Simulation summary

CoLiK$_2$H$_6$ in P$\bar{3}$m1 | HSE06's gap, shifted by Allen-Heine-Cardona theory (r2SCAN) and a learned potential's expansion (of a structure that only it relaxed) | band gap at 300 K, with r2SCAN's phonons: 3.57 eV